Calculated properties

Compound & Symmetry & Functional & Remark & net magnetization [Bohr magnetons per atom] \\
\hline
Lu$_{2}$O$_{5}$Zr & Cmcm, orthorhombic & HSE & - & 0.00 \\
CsCu$_{3}$Se$_{5}$Tm$_{2}$ & Cmcm, orthorhombic & r2SCAN+rVV10 & 4f moments left out & 0.00 \\
MgNi27Si26 & Pm-3m & r²SCAN & - & 0.00 \\
ordered AgAlSe$_{1.5}$S$_{0.5}$ & C2, monoclinic & HSE06+D3 & - & 0.00 \\
LaOSn & P4/nmm, tetragonal & rev-vdW-DF2 & - & 0.00 \\
Li$_{2}$Se$_{3}$Sn & Cc, monoclinic & HSE06+D3 & - & 0.00 \\
CrMg$_{7}$O$_{48}$Ta$_{16}$ & Fmmm, orthorhombic & GGA-PBEsol & - & 0.06 \\
Cu$_{2}$In$_{2}$MgS$_{5}$ & C222$_{1}$, orthorhombic & r2SCAN+rVV10 & - & 0.00 \\
GeSb4Se7 & P-3m1 & HSE06+D3 & - & 0.00 \\
Ba$_{16}$O$_{32}$RuZr$_{7}$ & P4/mmm, tetragonal & r2SCAN0 & the magnetic order is undecided & 0.04 \\
Cl$_{5}$PrRb$_{2}$ & Pnma, orthorhombic & r2SCAN+rVV10 & 4f moments left out & 0.00 \\
LiBa8Ag7Te8F8 & I-4m2 & r2SCAN+rVV10 & - & 0.00 \\